Calculated properties

| Crystal | System | Method | Remark | Highest harmonic wavenumber of H [cm-1] | Bader charge of H [e] |
|---|---|---|---|---|---|
| interstitial H in amorphous Sn-Zn-O with an Sn/Zn atomic ratio of 1/1 | H attached to both Sn (1.73 Å) and Zn (2.09 Å), 2.25 Å from the closest O, charge state q = -1 | r2SCAN meta-GGA | a learned potential made the glass; this method's wavenumbers just missed their lab check | 1694 | -0.35 |
| interstitial H in amorphous In-Ta oxide (In:Ta = 5:1) | charge -1, with H bonded to In at 1.71 Å, and 2.29 Å from the nearest O | r2SCAN meta-GGA | a learned potential made the glass; this method's wavenumbers just missed their lab check | 1867 | -0.34 |
| interstitial H in amorphous In-Ge-O with an In/Ge atomic ratio of 5/1 | H attached to In (1.93 Å) and a second In (2.03 Å), 2.48 Å from the closest O, charge state q = -1 | r2SCAN meta-GGA | a learned potential made the glass; this method's wavenumbers just missed their lab check | 1208 | -0.45 |